Calculated properties

Formula & Symmetry & System & Theory & Remark & Result \\
\hline
Ba3Ni2O6 & I4/mmm & - & PBEsol & - & average volume per atom 14.4 Å³/atom \\
WTa$_2$S$_5$Se & Cm, no. 8 & - & HSE06+D3(BJ) & doubtful: it includes the strain energy of another functional's geometry & formation energy from the elements -1.10 eV atom⁻¹ \\
barium titanium oxide (Ba$_3$Ti$_2$O$_6$) & I4/mmm, no. 139 & (101) slab, 11.7 Å thick layer & optPBE-vdW & - & DOS within ~0.2 eV of E$_F$ 0.531 states/eV per atom \\
TbFe2Si2 & I4/mmm, #139 & - & PBEsol & not the ground state & DOS within ~0.4 eV of E$_F$ 1.799 states/eV per atom; spin polarisation of the electronic states near the Fermi level -56.69 %; largest on-site spin moment 5.968 Bohr magnetons \\